We ran DFT (r2SCAN) on half-Heusler TiRhBi and found that its Fröhlich coupling constant α for electrons is 0.293, its polaronic binding energy of a conduction electron is 9.1 meV, its effective mass of the electron polaron is 0.80 m₀, its hole Fröhlich coupling constant is 0.321, its binding energy of the hole polaron is 10 meV and its m_pol (holes) is 0.99 m₀.

We ran DFT (r2SCAN) on ErBi2O4Cl [P4/mmm] and found that its Fröhlich coupling constant α for electrons is 1.45, its polaronic binding energy of a conduction electron is 70 meV, its effective mass of the electron polaron is 0.37 m₀, its hole Fröhlich coupling constant is 2.86, its binding energy of the hole polaron is 142 meV and its m_pol (holes) is 2.0 m₀.